Al2Au5Re2Si2 (#139) | r2SCAN meta-GGA | G: 71 GPa | Young modulus: 189 GPa
Tl2Pd13 (#69) | r2SCAN meta-GGA | G: 35 GPa | Young modulus: 97 GPa
ReSeS (rhenium selenide sulfide) (#2) | r2SCAN+rVV10 | G: 36 GPa | Young modulus: 89 GPa
Sn2AlCuAs4 (#121) | r2SCAN meta-GGA | G: 36 GPa | Young modulus: 92 GPa
InMn7Ag7GdF48 (#1) | r2SCAN+U | G: 16 GPa | Young modulus: 41 GPa
BiCoHf2 (#129) | r2SCAN meta-GGA | G: 24 GPa | Young modulus: 60 GPa
ordered Mg0.25Zn0.75Se (#215) | r2SCAN+rVV10 | G: 25 GPa | Young modulus: 67 GPa
Mg2LiTe2I (#36) | r2SCAN+rVV10 | G: 10 GPa | Young modulus: 26 GPa
CaSi4O9 (#4) | r2SCAN meta-GGA | G: 33 GPa | Young modulus: 80 GPa
NiZn2 (Pnma) | r2SCAN meta-GGA | G: 36 GPa | Young modulus: 100 GPa
ordered Na0.75Li0.25CO2 (#1) | r2SCAN meta-GGA | G: 20 GPa | Young modulus: 50 GPa
HfN (P63/mmc) | r2SCAN meta-GGA | G: 172 GPa | Young modulus: 429 GPa [measured: HfN (Fm-3m): Young's modulus 420 GPa (ceramic, 298 K, stoichiometric, porosity unknown); HfN (cubic, Fm-3m): shear modulus 202 GPa]